Pt6Ge3Si (space group Amm2, No. 38); HSE03; calculated bandgap energy 0.00 eV
La6P3As2Bi (space group C2/m), neutral Xe interstitial, 36-atom cell, from the pure elements; PET-OMat-S (machine-learned potential); formation energy E_f 4.04 eV
intermetallic ZrZn3(0001) slab (space group P6_3/mmc, No. 194), 8.6 Å slab; hybrid DFT (HSE06); electronic density of states near the Fermi level (within about 0.2 eV) 0.341 states/eV per atom
intermetallic NiAl (space group P-3m1, No. 164), neutral interstitial oxygen atom (O_{i}), Al-rich case, periodic cell with 54 atoms; DFT (r2SCAN) (remark: doubtful: the cells may be in different spin or electronic states, so their differences needn't come from the stated change); formation energy E_f -3.97 eV
intermetallic CoAg2Cu(11-20) slab (space group R3m, No. 160), 6.8 Å slab; DFT (r2SCAN); electronic density of states near the Fermi level (within about 0.2 eV) 0.403 states/eV per atom; spin polarisation near the Fermi level -29.16 %; max. atomic spin moment m_s 2.068 μ_B
Ga4AlAsSb4 (space group Imm2, No. 44), neutral aluminum-on-gallium antisite defect (Al_{Ga}) (site 3 of 4), 50 atoms per supercell; hybrid DFT (HSE06); calculated largest gap near E_F 0.973 eV; calculated electronic gap between occupied and empty levels 0.973 eV
calcium niobium vanadium oxide (Ca3NbVO8) (space group Cm, No. 8); hybrid DFT (HSE06); calculated bandgap energy 5.13 eV
intermetallic Rh2NiAl (space group P4/mmm, No. 123), neutral interstitial nitrogen atom (N_{i}), 32-atom cell, μ_i = μ_i(pure element); r2SCAN+rVV10; formation energy E_f 1.37 eV